{"formula": "a-Si3N4 slab terminated by NH2 (4.3 nm⁻²) and NH (4.3 nm⁻²)", "case": "reaction [CH3O3S]* + Ru(EtCp)2 → EtCp* + [CH3O3S]Ru(EtCp) (Ru(EtCp)2 = bis(ethylcyclopentadienyl)ruthenium) at a full inhibitor layer of methanesulfonic acid (bound by MeSO3H + NH2* → CH3SO3* + NH3; 3.4 per nm²), 1.16 nm² slab cell, gas phase at 10 Pa", "xc": "transition-state theory on HSE06-D3(BJ)//r2SCAN+rVV10", "remark": "not checked against measurements; from a constrained structure, not a true saddle; its edge-sharing tetrahedra may be unusually reactive; one patch of a glass that a learned potential made; the slab has a lower form; with estimated vibrations", "log10 of the rate constant from the adsorbed state in s⁻¹ at 250 °C": -45.2}
{"formula": "charge-compensated Al/Si co-doped polar orthorhombic ZrO2 (Pca2_1) with Al on 12.5% and Si on 6.25% of cation sites and vacancies on 3.12% of O sites", "case": "mechanically free, single Zr26Al4Si2O62 SQS, monodomain, long axis as 1, polarization as 3, sign of P taken from the fluorite reference", "xc": "r²SCAN", "remark": "not checked against measurements; the polar phase is strongly distorted", "stress-form piezoelectric constant (e33) [C m⁻²]": -1.05, "stress-form piezoelectric constant (e31) [C m⁻²]": -0.91, "stress-form piezoelectric constant (e32) [C m⁻²]": -1.39, "stress-form piezoelectric constant (e15) [C m⁻²]": -0.34, "stress-form piezoelectric constant (e24) [C m⁻²]": 0.54}
{"formula": "the reaction CH3N(CH)CH2* → CH3N(C)CH2* + H* on Ir(111)", "xc": "harmonic transition-state theory on r2SCAN+rVV10//rev-vdW-DF2", "remark": "the same calculation in rev-vdW-DF2 missed its lab check on barriers", "log10(k_f/s⁻¹) at 200 °C": 7.7, "log10(k_f/s⁻¹) at 300 °C": 8.7, "log10(k_f/s⁻¹) at 400 °C": 9.5, "log₁₀(k_−1/s⁻¹), reverse step, per site with θ = 1 for each reacting adsorbate, T = 300 °C": 7.0}
{"formula": "clean Cu(100) single-crystal surface", "case": "ordered monolayer of the alkyne C6H10 (R-C≡CH → RCC* + ½ H2, R = butyl), 3.94 × 10¹⁴ molecules/cm², 1 per cell", "xc": "optB88-vdW on rev-vdW-DF2 geometries", "remark": "not checked against measurements; noisy by about 0.05 eV", "work function of the surface without the monolayer [eV]": 4.86}
{"formula": "OH-terminated amorphous Al2O3 (7.2 OH nm⁻²)", "case": "reaction MoCl5 → MoCl4* + Cl* at a full inhibitor layer of CF3C2H4SH (bound by CF3C2H4SH + OH* → C3H4SF3* + H2O; 2.7 per nm²), less one molecule per cell,, simulation cell cross-section 1.11 nm²", "xc": "rev-vdW-DF2//r2SCAN+rVV10", "remark": "not checked against measurements; a product has no bond to the surface, and might desorb; one patch of a glass that a learned potential made; other bonds change too; the slab has a lower form", "reaction energy from the separated reactants to the adsorbed products [eV]": -2.01}
{"formula": "amorphous In-Ga-Zn oxide (In:Ga:Zn = 1:1:2)", "case": "H atom (neighbours Zn at 1.67 Å (which has 3 O), Zn at 1.68 Å (4 O); nearest O at 2.91 and 2.95 Å) at an O vacancy holding one H (charge 0; as H on metal; the missing O was bonded to 1 In and 2 Zn; nearest metals Zn at 1.8 Å, Zn at 2.2 Å, Zn at 2.8 Å, In at 3.0 Å and Zn at 3.3 Å)", "xc": "LAK on r2SCAN geometries", "remark": "a learned potential made the glass; it may ionize in a larger cell; this form is never the stable one in HSE06", "s contribution to the local spin moment in the PAW sphere [electrons]": 0.008}
{"formula": "one H2 molecule on free-standing monolayer h-BN with a single B vacancy", "xc": "rev-vdW-DF2 on r2SCAN+rVV10 geometries", "remark": "r2SCAN+rVV10 missed its lab check on the few such cases measured; the molecule can also react with the sheet", "energy of the physisorbed state relative to the separated adsorbate and surface [eV]": -0.068}
{"formula": "reaction N(CH3)3* + O* → CH3N(CH2)CH3* + OH* on the Mo(110) surface", "xc": "r2SCAN+rVV10//rev-vdW-DF2", "remark": "the same calculation in rev-vdW-DF2 missed its lab check", "activation energy E_a (reference: reactants adsorbed separately) [eV]": 1.40}